First-principles data

Crystal  Symmetry  System  Method  Remark  Formation energy [eV atom⁻¹]
KLaHf2Se6  P4/mmm  -  PET-OMat-S (machine-learned potential)  -  -1.35
Pb1 Se1 Te2 Zn2  Imm2  -  LDA  -  -0.21
NaBiTi2O6  Fm-3m  -  r2SCAN  -  -2.60
Hg2Zn3S3Se2  R3m  -  revTPSS  doubtful: it includes the strain energy of another functional's geometry  -0.42
SnPtSe4  P-3m1  -  PBE+D3(BJ)  -  -0.36
C3 Li2 Sn2  R3m  -  PBE  doubtful: it includes the strain energy of another functional's geometry  0.89
PtAg3  P2/m  -  PBE  -  0.04
Al2 Ga1 N5 Sc2  C2/m  -  PBE  -  -1.20
Cl6 Cs1 Rb1 Tl1 Y1  F4̄3m  -  rev-vdW-DF2  -  -2.12
C2 Cu1 N2 S2  P1̄  -  r2SCAN+rVV10  doubtful: it includes the strain energy of another functional's geometry  0.18
Au1 Cs1 F2  R3̄m  -  r2SCAN+D3(BJ)  doubtful: it includes the strain energy of another functional's geometry  -1.53
Re1 S6 Se2 Sn3  P3m1  -  PBE  doubtful: it includes the strain energy of another functional's geometry  -0.01
Au1 Fe1 Ga2  P4/mmm  -  SCAN  doubtful: it includes the strain energy of another functional's geometry  0.01
Cu1 S1 Sc1 Te1  Pmm2  -  r2SCAN  -  -1.10
Ga2 La1 O6 Y1  P4/mmm  -  PBEsol  -  -2.64
copper indium oxide  P4mm  -  MACE-MPA-0 (machine-learned potential)  doubtful: it includes the strain energy of another functional's geometry  -0.84
Mo2 Si6 W1  C222  -  TPSS  -  -0.48
ordered PbSe₀.₂₅Te₀.₇₅  C2/m  -  optB86b-vdW  doubtful: it includes the strain energy of another functional's geometry  -0.44
Cs2Sn2Cl3I3  P-4m2  -  PBEsol  -  -1.41
ScTaO4  P-4m2  -  RPBE  doubtful: it includes the strain energy of another functional's geometry  -2.78
Ge1 O8 Pb7  Cm  -  LDA  -  -1.19
Al7GaAs8  Pm  -  PET-MAD-S 1.6 (machine-learned potential)  -  -0.59
Co1 Ni1 Ru1 Si6  P3m1  -  PBEsol  -  -0.47
Al1 Bi1 Se3  R3̄c  -  AM05  doubtful: it includes the strain energy of another functional's geometry  -0.44
ordered Cd₀.₅Hg₀.₅Br₂  P4̄m2  -  PBE+D3(BJ)  -  -0.81
Ta2NbN3  P-6  -  PET-OMat-S (machine-learned potential)  -  -1.14
O9 Pb3 Ti2 Zr1  P4mm  -  PBE  doubtful: it includes the strain energy of another functional's geometry  -2.32
Hg3 Mg1 S2 Te2  P3m1  -  r2SCAN  -  -0.49
Al2 N1 P1  Cm  -  PBEsol  -  -0.76
Ru4GeSi3  R3  -  LDA  -  -0.58
ZrGe3O8  P2/c  P2/c order with 25% unlike pairs  MACE-MPA-0 (machine-learned potential)  -  -2.13
GdY2MoB7  Cmcm  -  PBE+U  -  -0.57